DFT-HSE06 run on KBPO₄F (Cc, #9), gallium at the boron position, 1/6 substitution finished: computed maximum gap around the Fermi energy = 7.327 eV, computed HOMO-LUMO energy gap ΔEHL = 7.327 eV
DD-r2SCANH run on zinc oxide (I4cm, #108), magnesium at the zinc position, 1/16 substitution finished: computed maximum gap around the Fermi energy = 3.776 eV, computed HOMO-LUMO energy gap ΔEHL = 3.776 eV [experimental value: undoped ZnO (phase not stated): band gap = 3.4 eV (Zn-excess phosphor)]
r2SCAN+rVV10 run on Sr₃CaO₄ (Pm-3m, #221), neutral interstitial helium atom, simulation box of 32 atoms finished: computed maximum gap around the Fermi energy = 3.806 eV, computed HOMO-LUMO energy gap ΔEHL = 3.806 eV
DFT-PBEsol run on HgZn2S2Se (P3m1), Tl substituting for Hg, 1 in 4 (remark: doubtful: the moment doesn't fit the electron count, so bands are partly filled on this k-mesh) finished: computed maximum gap around the Fermi energy = 0.217 eV, computed HOMO-LUMO energy gap ΔEHL = 0.000 eV
PBEsol+D3 run on BeHgZn₂Te₄ (I-4, #82) finished: computed maximum gap around the Fermi energy = 1.002 eV, computed HOMO-LUMO energy gap ΔEHL = 1.002 eV
DFT (LDA) run on InAl₃As₄ (P-4m2, #115), neutral aluminum vacancy (site 1 of 3), simulation box of 32 atoms finished: computed maximum gap around the Fermi energy = 0.253 eV, computed HOMO-LUMO energy gap ΔEHL = 0.000 eV
DFT-HSE06 run on HfTi₃O₈ (Immm, #71), nitrogen at the oxygen position (site 2 of 3), 1/32 substitution finished: computed maximum gap around the Fermi energy = 2.870 eV, computed HOMO-LUMO energy gap ΔEHL = 2.870 eV, total magnetic moment per cell = 1 Bohr magnetons, largest single-site spin moment (m_max) = 0.712 Bohr magnetons
DFT-HSE06 run on diamond-cubic germanium (Fd-3m, #227), substitutional lithium, 1/32 substitution finished: computed maximum gap around the Fermi energy = 0.232 eV, computed HOMO-LUMO energy gap ΔEHL = 0.000 eV
DFT-r2SCAN run on MgZn2Te3 (P21), Al substituting for Zn (site 1 of 2), 1 in 8 finished: computed maximum gap around the Fermi energy = 1.976 eV, computed HOMO-LUMO energy gap ΔEHL = 0.000 eV
GFN1-xTB (tight binding) run on B4PAs2Sb (Pmm2), neutral As-on-Sb antisite, 32-atom cell finished: computed maximum gap around the Fermi energy = 1.205 eV, computed HOMO-LUMO energy gap ΔEHL = 1.205 eV
DD-RSH-CAM run on Na₂BaMgP₂O₈ (P-3, #147) finished: computed maximum gap around the Fermi energy = 9.580 eV, computed HOMO-LUMO energy gap ΔEHL = 9.580 eV
mBEEF run on Cs2AgTlF6 (Fm-3m), Ga substituting for Tl, 1 in 4 finished: computed maximum gap around the Fermi energy = 1.861 eV, computed HOMO-LUMO energy gap ΔEHL = 1.188 eV
HSE06+D3(BJ) run on BiN₉ (P-1, #2) finished: computed maximum gap around the Fermi energy = 3.070 eV, computed HOMO-LUMO energy gap ΔEHL = 3.070 eV
HISS run on Ga4Al3P7 (I-4m2), Si substituting for P (site 3 of 4), 14.3% Si (remark: doubtful) finished: computed maximum gap around the Fermi energy = 0.432 eV, total magnetic moment per cell = 0.333 Bohr magnetons, largest single-site spin moment (m_max) = 0.158 Bohr magnetons
DFT-r2SCAN run on LaInPo₂ (Amm2, #38) finished: computed maximum gap around the Fermi energy = 0.292 eV, computed HOMO-LUMO energy gap ΔEHL = 0.292 eV
DFT-PBEsol run on K₂SiP₂ (Ibam, #72), indium at the silicon position, 1/6 substitution finished: computed maximum gap around the Fermi energy = 1.267 eV, computed HOMO-LUMO energy gap ΔEHL = 0.000 eV
DFT-HSE06 run on Pb₇SSe₄Te₂ (I4mm, #107), neutral lead vacancy (site 3 of 7), simulation box of 28 atoms finished: computed maximum gap around the Fermi energy = 0.529 eV, computed HOMO-LUMO energy gap ΔEHL = 0.529 eV
PBE0-1/3 run on Sr4RuGaO8 (Cmmm) (remark: not the ground state) finished: computed maximum gap around the Fermi energy = 3.892 eV, computed HOMO-LUMO energy gap ΔEHL = 3.892 eV, largest single-site spin moment (m_max) = 1.873 Bohr magnetons
HISS run on CuBiIn₄Se₈ (R3m, #160) finished: computed maximum gap around the Fermi energy = 0.346 eV, computed HOMO-LUMO energy gap ΔEHL = 0.346 eV
B1WC run on silica (Ibam, #72) finished: computed maximum gap around the Fermi energy = 7.422 eV, computed HOMO-LUMO energy gap ΔEHL = 7.422 eV [experimental value: SiO2 (quartz, P3121): band gap = 9.0 eV (approximate)]
DFT-r2SCAN run on In₃Ga₂Al₃As₈ (Cm, #8), neutral antisite gallium on the indium sublattice (site 3 of 3), simulation box of 48 atoms finished: computed maximum gap around the Fermi energy = 0.713 eV, computed HOMO-LUMO energy gap ΔEHL = 0.713 eV
DFT-HSE06 run on Al₆Ge₅ (R-3c, #167), bismuth at the aluminum position, 4.17% Bi-doped (remark: doubtful) finished: computed maximum gap around the Fermi energy = 0.309 eV, computed HOMO-LUMO energy gap ΔEHL = 0.309 eV
DFT-HSE06 run on rubidium permanganate (Pnma, #62), technetium at the manganese position, 1/4 substitution finished: computed maximum gap around the Fermi energy = 3.684 eV, computed HOMO-LUMO energy gap ΔEHL = 3.684 eV
r2SCAN+rVV10 run on bismuth tungstate (Aea2, #41), molybdenum at the tungsten position, 1/4 substitution finished: computed maximum gap around the Fermi energy = 2.279 eV, computed HOMO-LUMO energy gap ΔEHL = 2.279 eV